Br2LaN2V (Pmm2, No. 25), in the unit cell of LaNbN2Br2 by PBE+D3(BJ) => mean nearest-neighbour (NN) spacing 2.329 Å, average of the 4 shortest interatomic distances from the V site 2.023 Å
AsCdGeP (R3m, No. 160), -3% axial strain along [0001] at fixed cross-section by DFT-PBEsol => mean nearest-neighbour (NN) spacing 2.422 Å, minimum distance from As to its nearest neighbors 2.354 Å, longest As bond length in the first coordination shell 2.508 Å
B2CLuNi2 (I4/mmm, No. 139), +3% biaxial strain in (001), no Poisson relaxation by DFT-PBEsol => mean nearest-neighbour (NN) spacing 1.865 Å, minimum distance from Ni to its nearest neighbors 2.089 Å, longest Ni bond length in the first coordination shell 2.089 Å
epsilon-NTa (P-62m, No. 189), +3% biaxial strain in (0001), no Poisson relaxation by DFT-PBEsol => mean nearest-neighbour (NN) spacing 2.119 Å, minimum distance from N to its nearest neighbors 2.080 Å, longest N bond length in the first coordination shell 2.196 Å
AgO5SeV (Pbcm, No. 57), +1.5% biaxial strain in (100), no Poisson relaxation by DFT-PBEsol => mean nearest-neighbour (NN) spacing 1.783 Å, minimum distance from V to its nearest neighbors 1.618 Å, longest V bond length in the first coordination shell 2.017 Å
ordered AlTe0.25Se0.5S0.25 (P3m1, No. 156), +1.5% [1-100]/[0001] shear strain by PBE+D3(BJ) => mean nearest-neighbour (NN) spacing 2.471 Å, minimum distance from Se to its nearest neighbors 2.463 Å, longest Se bond length in the first coordination shell 2.465 Å
AgBiBr6Cs2 (P4/mmm, No. 123), +4.5% axial strain along [100] at fixed cross-section by DFT-PBEsol => mean nearest-neighbour (NN) spacing 3.002 Å, minimum distance from Ag to its nearest neighbors 2.811 Å, longest Ag bond length in the first coordination shell 2.937 Å
CdCoBr4, sheet, -2% biaxial strain in its plane by DFT-PBE => mean nearest-neighbour (NN) spacing 2.638 Å, distance between the outermost atomic planes 3.121 Å, minimum distance from Cd to its nearest neighbors 2.772 Å, longest Cd bond length in the first coordination shell 2.774 Å
Fe3Li4NiO8 (R-3m, No. 166), -3.6% biaxial strain in (0001), no Poisson relaxation by DFT-PBEsol => mean nearest-neighbour (NN) spacing 1.927 Å, minimum distance from Ni to its nearest neighbors 1.941 Å, longest Ni bond length in the first coordination shell 1.941 Å
ordered InP0.5As0.5 (P-4m2, No. 115), +6.75% [001]/[100] shear strain by DFT-PBEsol => mean nearest-neighbour (NN) spacing 2.560 Å, minimum distance from As to its nearest neighbors 2.595 Å, longest As bond length in the first coordination shell 2.653 Å
Bi2CoHf6 (P-62m, No. 189), +3% biaxial strain in (0001), no Poisson relaxation by DFT-PBE => mean nearest-neighbour (NN) spacing 2.886 Å, minimum distance from Hf to its nearest neighbors 2.613 Å, longest Hf bond length in the first coordination shell 3.630 Å
NiO, sheet by DFT-PBEsol => mean nearest-neighbour (NN) spacing 1.885 Å, distance between the outermost atomic planes 0.000 Å, lattice constant a 2.666 Å, average of the 4 shortest interatomic distances from the Ni site 1.885 Å
ordered PtS0.5Se1.5, 2D sheet by DFT (r2SCAN) => mean nearest-neighbour (NN) spacing 2.456 Å, distance between the outermost atomic planes 2.695 Å, lattice constant a 6.339 Å, unit-cell edge length b 7.320 Å, average of the 6 shortest interatomic distances from the Pt site 2.482 Å
Al4Bi2O9 (Pbam, No. 55), -2.25% biaxial strain in (001), no Poisson relaxation by DFT-PBEsol => mean nearest-neighbour (NN) spacing 1.844 Å, minimum distance from O to its nearest neighbors 1.734 Å, longest O bond length in the first coordination shell 2.167 Å
ordered Sn0.375Ge0.625S0.5Se0.5, 2D sheet, under an in-plane biaxial strain of +2% by DFT-PBEsol => mean nearest-neighbour (NN) spacing 2.513 Å, distance between the outermost atomic planes 8.098 Å, minimum distance from S to its nearest neighbors 2.384 Å, longest S bond length in the first coordination shell 2.706 Å
AgCuNi2 (F-43m, No. 216), in the unit cell of Ni2CuSn by DFT (r2SCAN) => mean nearest-neighbour (NN) spacing 2.569 Å, average of the 8 shortest interatomic distances from the Ag site 2.569 Å
ordered Sr0.5Ca0.5TiO3 (I-42m, No. 121), +3% [100]/[001] shear strain by DFT-PBEsol => mean nearest-neighbour (NN) spacing 2.019 Å, minimum distance from Ca to its nearest neighbors 2.430 Å, longest Ca bond length in the first coordination shell 2.971 Å
ordered AlP0.5As0.5 (R3m, No. 160), in the unit cell of Ga2PAs by DFT-PBEsol => mean nearest-neighbour (NN) spacing 2.381 Å, average of the 4 shortest interatomic distances from the Al site 2.402 Å
BrPPbZr, 2D sheet, under an in-plane biaxial strain of +1.6% by DFT-PBEsol => mean nearest-neighbour (NN) spacing 2.661 Å, distance between the outermost atomic planes 7.375 Å, minimum distance from Pb to its nearest neighbors 2.662 Å, longest Pb bond length in the first coordination shell 2.662 Å
In5GaAsP2Sb3 (Pm), +1.8% shear strain between [010] and [001] by DFT-PBEsol => mean nearest-neighbour (NN) spacing 2.604 Å, minimum distance from As to its nearest neighbors 2.632 Å, longest As bond length in the first coordination shell 2.665 Å
Si2VZr (Pmmm, No. 47), in the unit cell of NbVSi2 by DFT-PBE => mean nearest-neighbour (NN) spacing 2.555 Å, average of the 12 shortest interatomic distances from the Zr site 2.768 Å
Ga3Al3P2As4 (P3m1), +3.38% shear strain between [1-100] and [0001] by DFT-PBEsol => mean nearest-neighbour (NN) spacing 2.402 Å, minimum distance from Ga to its nearest neighbors 2.369 Å, longest Ga bond length in the first coordination shell 2.455 Å
Cl3Cr, 2D sheet by DFT-PBE => mean nearest-neighbour (NN) spacing 2.357 Å, distance between the outermost atomic planes 2.672 Å, lattice constant a 6.050 Å, average of the 2 shortest interatomic distances from the Cl site 2.357 Å
CrGeTe2 (Pnnm), +1.6% biaxial strain in the (001) plane, other dimensions held by DFT-PBE => mean nearest-neighbour (NN) spacing 2.890 Å, minimum distance from Ge to its nearest neighbors 2.970 Å, longest Ge bond length in the first coordination shell 3.020 Å